Q: What does the Boltzmann equation for a metal (r2SCAN, scaled by Ziman's formula, with PBEsol's spin-orbit correction) give for Re3TiSc2 [R-3m]?
A: The r2SCAN Ziman electron-phonon resistivity at 77 K, SOC-corrected where applicable is 3.53 μΩ cm.

Task: estimate the the Boltzmann equation for a metal (r2SCAN, scaled by Ziman's formula, with PBEsol's spin-orbit correction) result for Au4Pt2Ca [I4/mmm].
Answer: r2SCAN Ziman electron-phonon resistivity at 77 K, SOC-corrected where applicable 5.15 μΩ cm

Q: What does the Boltzmann equation for a metal (r2SCAN, scaled by Ziman's formula, with PBEsol's spin-orbit correction) give for Ta2Ge [Pnma]?
A: The r2SCAN Ziman electron-phonon resistivity at 77 K, SOC-corrected where applicable is 8.63 μΩ cm.

Q: What does the Boltzmann equation for a metal (r2SCAN, scaled by Ziman's formula, with PBEsol's spin-orbit correction) give for Sn3Ti5 [P63/mcm]?
A: The r2SCAN Ziman electron-phonon resistivity at 77 K, SOC-corrected where applicable is 15.80 μΩ cm.

Task: estimate the the Boltzmann equation for a metal (r2SCAN, scaled by Ziman's formula, with PBEsol's spin-orbit correction) result for Hf4ZrC5 [I4/m].
Answer: r2SCAN Ziman electron-phonon resistivity at 77 K, SOC-corrected where applicable 1.03 μΩ cm

Task: estimate the the Boltzmann equation for a metal (r2SCAN, scaled by Ziman's formula, with PBEsol's spin-orbit correction) result for IrSc3O [Cmcm].
Answer: r2SCAN Ziman electron-phonon resistivity at 77 K, SOC-corrected where applicable 14.53 μΩ cm

Q: What does the Boltzmann equation for a metal (r2SCAN, scaled by Ziman's formula, with PBEsol's spin-orbit correction) give for AuSc3N [Imma]?
A: The r2SCAN Ziman electron-phonon resistivity at 77 K, SOC-corrected where applicable is 14.80 μΩ cm.

Q: What does the Boltzmann equation for a metal (r2SCAN, scaled by Ziman's formula, with PBEsol's spin-orbit correction) give for Zr2AsTe2 [R-3m] (spin-orbit: if heavy)?
A: The r2SCAN Ziman electron-phonon resistivity at 77 K, SOC-corrected where applicable is 9.30 μΩ cm.